Crystal  Symmetry  Functional  Formation energy [eV per atom]
orthorhombic Co₂Zn₂SnGe  Amm2  PBEsol  -0.10